We ran PBEsol on r²SCAN+rVV10 geometries on an M-phase (P21/c) HfO2 (-111) film with 6 layers of metal ions and vacuum on both sides (bare, doped with 1 Ta for Hf and 1 N for O per 44 Å² cell, dopants in the middle layers) (remark: not checked against measurements) and found that its solution energy (taking up monoclinic TaON and giving off monoclinic HfO2) is 0.506 eV per Ta and its magnitude of the doping-induced change in the vacuum-level step is 0.13 eV.